[PET-OMAD-S (machine-learned potential)] WTa2C3 (space group C2/m), +1% biaxial strain in the (001) plane: elastic strain energy = 3.237 meV per atom, mean in-plane stress (negative in compression) = 4.829 GPa
[PBE] NbTiN2 (space group Fd-3m): volume = 10.2 A^3/atom